When ordered Zn0.5Hg0.5PbO3 (R3, No. 146) is calculated with GGA-PBEsol, the formation energy from the elements is -0.9 eV/atom.

When InAl3AsSb3 (P3m1) is calculated with vdW-DF-C09, the computed band gap is 0.0 eV.

When rocksalt CaO (+1% biaxial strain in the (110) plane) is calculated with rigid-ion Morse (force field), the lowest ω_opt(Γ) (< 0 if imaginary) is 357.8 cm^-1.

When SnGe (I212121) is calculated with GGA-PBEsol, the density of states N(E) averaged over approximately E_F ± 0.2 eV is 0.073 states/eV per atom.